Hf2SSe3 [P2/m], sheet, 1 layer by rVV10 => formation energy -1.28 eV/atom
orthorhombic Pd₂LuSi [Pnma, #62] by DFT (PBEsol) => formation energy -1.02 eV/atom